formula	space group	theory	remark	mixing enthalpy with respect to I-4 MgZn4Se5 and I-4 MgZn4Te5 [meV/atom]
MgSe2Te3Zn4	P1	DFT (LDA)	doubtful: it includes the strain energy of another functional's geometry	19.87
MgZn4Te4Se	I-4	DFT (LDA)	doubtful: it includes the strain energy of another functional's geometry	17.35